Computed values

| crystal | case | theory | remark | log10 of the net rate per site in s⁻¹ at 150 °C, for this reaction in the absence of competing ones | log10 of the net rate per site in s⁻¹ at 250 °C, for this reaction in the absence of competing ones | log10 of the net rate per site in s⁻¹ at 350 °C, for this reaction in the absence of competing ones |
|---|---|---|---|---|---|---|
| amorphous SiO₂ with 4.1 OH/nm² | reaction [C4H9O3P]H* + Ru(EtCp)(dmpd) → [C4H9O3P]Ru(EtCp)* + Hdmpd (Ru(EtCp)(dmpd) = (2,4-dimethylpentadienyl)(ethylcyclopentadienyl)ruthenium) at a full inhibitor layer of butylphosphonic acid (bound by BuPO3H2 + OH* → PC4H10O3* + H2O; 3.4 per nm²), 1.45 nm² slab cell, gas phase at 10 Pa | transition-state theory on rev-vdW-DF2//r2SCAN+rVV10 | not checked against measurements; a higher saddle may lie on the way; an unconfirmed saddle; one patch of a glass that a learned potential made; the product can fall back, so it assumes a further step that takes 1 s; the separated products may be too high; the slab has a lower form; with estimated vibrations | -13.3 | -11.9 | -10.4 |